Computed values

formula  symmetry  method  result
Ta2Pd3Se8  Pbam  r2SCAN meta-GGA  mean Bader basin volume V_Bader of Pd 17.9 Å³; mean Bader basin volume V_Bader of Ta 13.0 Å³; mean Bader basin volume V_Bader of Se 28.2 Å³
ScNiIrAl  F-43m  r2SCAN meta-GGA  mean Bader basin volume V_Bader of Sc 9.2 Å³; mean Bader basin volume V_Bader of Ni 15.2 Å³; mean Bader basin volume V_Bader of Ir 26.5 Å³; mean Bader basin volume V_Bader of Al 6.7 Å³
Gd2Co3Ge5  C2/c  r2SCAN meta-GGA  mean Bader basin volume V_Bader of Gd 16.7 Å³; mean Bader basin volume V_Bader of Co 13.8 Å³; mean Bader basin volume V_Bader of Ge 17.6 Å³
TiNb2  I4/mmm  r2SCAN meta-GGA  mean Bader basin volume V_Bader of Ti 12.8 Å³; mean Bader basin volume V_Bader of Nb 20.1 Å³
FePd2Au2  I4/mmm  r2SCAN meta-GGA  mean Bader basin volume V_Bader of Fe 10.4 Å³; mean Bader basin volume V_Bader of Pd 16.0 Å³; mean Bader basin volume V_Bader of Au 17.7 Å³
NiCoFeO4  Imma  r2SCAN+U  mean Bader basin volume V_Bader of Ni 8.1 Å³; mean Bader basin volume V_Bader of Co 7.2 Å³; mean Bader basin volume V_Bader of Fe 9.6 Å³; mean Bader basin volume V_Bader of O 11.0 Å³
RbInAs2O7  P-1  r2SCAN meta-GGA  mean Bader basin volume V_Bader of Rb 26.4 Å³; mean Bader basin volume V_Bader of In 11.6 Å³; mean Bader basin volume V_Bader of As 7.9 Å³; mean Bader basin volume V_Bader of O 16.6 Å³
YAl2Ge  P4/mmm  r2SCAN meta-GGA  mean Bader basin volume V_Bader of Y 15.2 Å³; mean Bader basin volume V_Bader of Al 19.0 Å³; mean Bader basin volume V_Bader of Ge 24.4 Å³